Simulation summary

Compound & Space group & System & Functional & Enthalpy of formation [eV atom⁻¹] \\
\hline
Ta2Mg2O5 & R-3, no. 148 & - & r²SCAN & -2.8 \\
CuLaBa3As4 & P2/c, no. 13 & no spin & r²SCAN & -1.2 \\
In5As11O24 & C2 & - & r2SCAN+rVV10 & -1.5 \\
Pd5C3Bi & P-3, no. 147 & - & r²SCAN & -0.1 \\
ScBeON & Pca2_1, no. 29 & - & r2SCANh & -2.5 \\
Co2EuC2 & I4/mmm, no. 139 & - & r²SCAN & -0.1 \\
PtNi4Co3 & Amm2, no. 38 & - & r²SCAN & 0.0 \\
CuCo3TaAs4 & Pm, no. 6 & - & r2SCAN+rVV10 & -0.3 \\
VNi3P3 & C2/m & - & r2SCAN+rVV10 & -0.5 \\
ZrZnN & P3m1, no. 156 & - & r²SCAN & -0.7 \\
Mn2MgTe3 & P6_3/mcm, no. 193 & - & r2SCAN+rVV10 & -0.7 \\
Bi2YSbTe6 & R-3m, no. 166 & - & r2SCAN+rVV10 & -0.6 \\
ZrCr2ZnSe6 & Cm, no. 8 & - & r2SCAN+rVV10 & -1.0 \\
Pd5Si2F2 & P1, no. 1 & - & r²SCAN & -1.2 \\
Ti3BO & Cmcm, no. 63 & - & r²SCAN & -1.4 \\
Cd2Zr3B4 & R3m, no. 160 & - & r²SCAN & -0.7 \\